Calculated properties

Within r2SCAN meta-GGA, MnV11N6H2 (Cm) is found to have a formation energy of -0.93 eV/atom.